Calculated properties

Calculations on scission of Pt(CH2CHCH2)* into Pt(CH2CHCH)* and H* on the (011) face of PtSi terminated by Si (axes b < a < c) with r²SCAN+rVV10//rev-vdW-DF2 (remark: the same calculation in rev-vdW-DF2 missed its lab check; the barrier may be too low, as DFT didn't follow the whole path) yield a transition-state energy relative to the adsorbed reactant of 1.10 eV.
With HSE06 ΔSCF on r²SCAN geometries, we obtain for an O atom (neighbours Ga at 1.80 Å (which has 4 O), Ga at 1.82 Å (4 O), Zn at 1.96 Å (4 O)) in amorphous Ga-Zn oxide (Ga:Zn = 1:5) (defect-free, quenched sample 1) (remark: not checked against measurements; a learned potential made the glass) an O 1s chemical shift in binding energy, referenced to the average of all O sites in the defect-free film of 0.52 eV.
Calculations on migration of the B interstitial in zircon-type hafnium silicate (path: the lowest for long-range travel along one line, charge -1) with DFT-PBEsol (remark: a rival form or path lies close; not checked against measurements) yield a lowest principal value of the elastic dipole difference, saddle point minus orientation-averaged ground state (positive = expansive) of -22.4 eV, a second-largest eigenvalue of the migration dipole tensor P_sad − ⟨P_gs⟩, ground state averaged over its orientations, positive sign for dilation of -9.5 eV and a largest principal value of the saddle-point elastic dipole tensor relative to the orientationally averaged ground-state dipole tensor (positive for lattice expansion) of 0.1 eV.
Calculations on C on Si's site in beta-Si3N4 (space group P63/m) (charge +1, spin 1/2, about Cs symmetry) with r²SCAN on HSE06 geometries yield an integrated spin density summed over all C sites of 0.00 electrons, an integrated spin density summed over all N sites of 0.99 electrons and an integrated spin density summed over all Si sites of 0.01 electrons.